DFT results

Task: estimate the r²SCAN result for trirutile WNbLiO6 (remark: signs depend on the cell's orientation).
Answer: piezoelectric coefficient e14 -2.09 C/m2 and piezoelectric coefficient e36 -0.16 C/m2

Q: What does r2SCAN+rVV10 and r2SCAN give for ordered W0.875Mo0.125Se2 (space group P-6m2) (remark: signs depend on the cell's orientation)?
A: The piezoelectric coefficient e22 is -0.02 C/m2.

Task: estimate the r2SCAN+rVV10 and r2SCAN result for Bi4Th3 (space group I-43d) (remark: signs depend on the cell's orientation).
Answer: piezoelectric coefficient e14 -0.29 C/m2

Task: estimate the r²SCAN result for CdMg2S3 (space group Fdd2) (remark: signs depend on the cell's orientation).
Answer: piezoelectric coefficient e15 0.30 C/m2, piezoelectric coefficient e24 -0.30 C/m2, piezoelectric coefficient e31 0.30 C/m2, piezoelectric coefficient e32 -0.30 C/m2 and piezoelectric coefficient e33 0.00 C/m2